Simulation summary

Within GGA-PBEsol, SnBa6S8 (Fm-3m) is found to have an elastic constant C44 of 16.83 GPa, a Poisson's ratio (Hill average) of 0.276, a longitudinal speed of sound in a polycrystal of 4.233 km/s, a transverse speed of sound in a polycrystal of 2.353 km/s and an elastic Debye temperature of 244.8 K.